Computed values

* clean Cu₂O(111) slab, reaction CuCl(CO)* + H* (on O) → Cu vacancy holding 1 H + CuCl(CO)(g) at a top Cu atom (originally bonded to 1 O), cell area 1.24 nm²: RPBE//r2SCAN+rVV10 (remark: not checked against measurements; a state may be metastable; its electronic state is in doubt) desorption energy of the etch product 0.99 eV
* cubic diamond (C), point defect Naᵢ, net charge -1 e: DFT-PBEsol (remark: from a small supercell, whose images affect the defect strongly) on-site force constant of Na (softest direction) 31.8 eV/Å², on-site force constant of Na (intermediate direction) 37.6 eV/Å², on-site force constant of Na (stiffest direction) 74.5 eV/Å²
* cubic CoSi₂ [Fm-3m], point defect Heᵢ, He(g) → He at the minimum-energy site, neighbors: 8 Si, 6 Co: DFT-r2SCAN (remark: not checked against measurements) solution energy (without zero-point energy) 2.05 eV, solution energy (with zero-point energy) 2.18 eV
* NiSi2 [Fm-3m], C at a vacancy of Ni near Ni on Si's site: PBEsol + defect scattering theory (remark: not checked against measurements; the real crystal may never be dilute in its defects; may depend on the cell's size) residual resistivity in the dilute limit 39.2 μΩ cm per at.%
* the reaction tmeda* → CH3N(CH3)CH2CH2* + N(CH3)2* on Al-terminated Ni2Al3(10-11), tmeda: tetramethylethylenediamine: optB88-vdW//rev-vdW-DF2 (remark: the same calculation in rev-vdW-DF2 missed its lab check) activation barrier from the adsorbed reactant 1.04 eV, energy of the transition state relative to the gas-phase reactant -0.68 eV
* In-doped zinc-blende Zn₀.₆₇Mg₀.₃₃O (4.17% of cation sites) with 2.08% compensating cation vacancies, fully relaxed, single Zn₂₉Mg₁₆In₂O₄₈ SQS: r2SCAN+rVV10 effective coordination number of Zn 4.0, mean bond length of Zn 1.971 Å, effective coordination number of Mg 4.0, mean bond length of Mg 1.957 Å, effective coordination number of In 4.0, mean bond length of In 2.057 Å
* diamond-cubic Ge [Fd-3m], Bi on Ge's site next to a vacancy of Ge, at the measured lattice, charge 0, spin 1/2, about Cs symmetry, nucleus: Ge with 3 Ge at 2.47 to 2.50 Å, with the most spin, mean of 2 alike: DFT-HSE06 (remark: probably depends on the cell's size; sensitive to the k-mesh; rough, as it's sensitive to the k-mesh; the isotropic part lacks core polarization) isotropic ⁷³Ge hyperfine coupling a -109 MHz, axial ⁷³Ge hyperfine coupling b (A∥ = a + 2b) -9.33 MHz
* dissociation of TaI₅* into TaI₄* and I* on the Al-terminated Al₃Ta(110) surface precovered with 17.2 Al atoms/nm², A = 1.4 nm²: harmonic transition-state theory on rev-vdW-DF2 (remark: this method missed its lab check on clean surfaces' barriers; the surface itself rearranges; may be too fast, as any rise to the separated fragments isn't counted) log10 of the forward rate constant in s⁻¹ (200 °C) 10.4, log10 of the forward rate constant in s⁻¹ (300 °C) 10.8, log10 of the forward rate constant in s⁻¹ (400 °C) 11.0
* rutile GeO2 [P42/mnm], Tc on Ge's site, charge +2, spin 1/2, about D2h symmetry, nucleus: Tc with 6 O at 1.88 Å, part of the defect and with the most spin: PBEsol on HSE06 geometries net spin on the atom (in its Voronoi cell) 0.729 electrons
* amorphous Ga-Zn mixed oxide with a molar Ga-to-Zn ratio of 1:1, O atom (bonded to 2 Ga and 1 Zn; 3.74 Å from the defect) at an O vacancy (charge 0; the missing O was bonded to 1 Ga and 2 Zn; nearest metals Ga at 1.4 Å, Zn at 1.5 Å, Zn at 1.8 Å, Ga at 3.3 Å and Ga at 3.4 Å): LAK on r2SCAN geometries (remark: such values missed their lab check; a learned potential made the glass) quadrupole coupling C_Q of ¹⁷O 4.92 MHz
* initially bare WO₃(001) (monoclinic phase), 2.8 O/nm² exchanged, 2 F in for every O out, removal of one surface atom as WO2F2(g), cell area 1.08 nm²: HSE06//r2SCAN+rVV10 (remark: not checked against measurements; an upper bound) removal energy (at the easiest site found, with any ligands taken from the surface) 2.38 eV
* amorphous mixed oxide of indium, gallium and zinc in the atomic proportions 2:3:1, Zn atom (bonded to 5 O; 3.92 Å from the defect) at an O vacancy (charge 0; the missing O was bonded to 1 In and 2 Ga; nearest metals Ga at 1.5 Å, In at 1.9 Å, Ga at 2.4 Å, Ga at 3.3 Å and Ga at 3.7 Å): DFT-r2SCAN (remark: not checked against measurements; a learned potential made the glass; with the core hole its sign may differ) initial-state Zn 1s binding-energy shift (relative to its element's mean in the defect-free film) -0.23 eV, initial-state Zn 1s binding-energy shift (relative to the same atom without the defect) -0.06 eV